crystal & symmetry & system & functional & remark & result \\
\hline
orthorhombic Au$_3$Y & Pmmn, No. 59 & crystal structure from r2SCAN, cell edges a, c, b in order of increasing length & r2SCAN + Boltzmann transport with a constant relaxation time & this method missed its lab check on Hall coefficients for a constant mean free path; the mean Hall coefficient's sign depends on the scattering that is assumed & ordinary weak-field Hall coefficient at 295 K (negative if electron-like) (field along a) -3.08 ×10⁻¹⁰ m³/C; ordinary weak-field Hall coefficient at 295 K (negative if electron-like) (field along b) -2.99 ×10⁻¹⁰ m³/C; ordinary weak-field Hall coefficient at 295 K (negative if electron-like) (field along c) 1.19 ×10⁻¹⁰ m³/C; ordinary weak-field Hall coefficient at 295 K (negative if electron-like) (averaged over directions) -1.63 ×10⁻¹⁰ m³/C \\
α-quartz SiO$_2$ & - & Cu-C pair (Cu$_\text{i}$–C$_\text{Si}$), charge 0, spin 1/2, about C2 symmetry, nucleus: O with 1 Si at 1.58 Å and 1 Cu at 1.78 Å, 1.78 Å from the atom with the most spin, mean of 2 alike & PBEsol on HSE06 geometries & - & isotropic ¹⁷O hyperfine coupling a -23.0 MHz; axial ¹⁷O hyperfine coupling b (A∥ = a + 2b) -16.3 MHz; quadrupole coupling eQVzz/h of ¹⁷O -3.69 MHz; net spin on the atom (in its Voronoi cell) 0.096 electrons \\